Simulation summary

Compound	Symmetry	System	Method	Remark	Theoretical electronic band gap [eV]	experimental value
4H-cadmium bromide	-	nanosheet, 4 layers	HSE06+D3	-	4.19	bulk CdBr2 (R-3m): band gap 4.5 eV
Zn₃Ti	-	thin (0001)-oriented layer, about 8 Å thick	r2SCAN	-	0.00	-
ZnAg₃Y₄	P4/mmm, no. 123	(110) facet, 7.5 Å film	HSE06	-	0.00	-
MgCo5Ga4	P4/mmm	(110) surface, 6.1 Å film	HSE06	-	0.00	-
BaZrWN4	P21/m	(110) surface, 8.0 Å film	mTASK	doubtful: the cells may differ in a second way, such as a distortion that only some of them made, so their differences needn't come from the stated change	2.76	-
Ni3Sn4	R-3m	(10-11) surface, 10.5 Å film	r2SCAN	-	0.00	bulk Ni3Sn4 (C2/m): band gap 0 eV (metallic, no gap)
ordered LaIn₀.₂₅Ga₀.₇₅	R-3m, no. 166	(11-20) facet, 5.3 Å film	HSE12s	-	0.00	-
PtSnV2Se8	C2/m	sheet, 2 layers	PBEsol+DMFT	-	0.00	-